Calculated properties

triclinic ordered Sr0.5Ca0.5Sb2 [#2] by PET-OMat-S (machine-learned potential) -> volume per atom 31.0 A^3/atom
tetragonal TaRhPtZn [#119] by HSE06 -> volume per atom 14.8 A^3/atom
tetragonal LaSbAs2O8 [#82] by r²SCAN -> volume per atom 12.7 A^3/atom
tetragonal Cd2BeS2Te [#119] by r2SCAN+rVV10 -> volume per atom 23.7 A^3/atom